DFT results

Q: What does EAM (force field) give for intermetallic TiAu4 (I4/m, no. 87)?
A: The volume is 17 Å³ per atom.